A Mn–Sc defect pair ($\mathrm{Mn_{Ga}}$–$\mathrm{Sc_{Ga}}$) in GaN (gallium(III) nitride) (charge -1, spin 5/2, about Cs symmetry, nucleus: Ga with 4 N at 1.90 to 1.96 Å, 3.18 Å from the atom with the most spin, mean of 2 alike) was studied in PBEsol on HSE06 geometries (remark: the isotropic part lacks core polarization), where its isotropic ⁶⁹Ga hyperfine coupling a equals 11.5 MHz and its axial ⁶⁹Ga hyperfine coupling b (A∥ = a + 2b) equals 0.57 MHz.